DFT results

| formula | symmetry | case | method | theoretical energy gap [eV] |
|---|---|---|---|---|
| C₁₀H₁₀I₄N₂Pt | No. 12 | - | evGW0@r2SCAN | 2.4 |
| Nb₂SSeTe₂ | No. 156 | +1% biaxial strain in the (0001) plane, other dimensions held | HISS+SOC | 0.0 |
| NbVNi₆ | No. 187 | - | HSE06 | 0.0 |
| CuSc₂AlO₅ | No. 156 | - | HSE06 | 1.5 |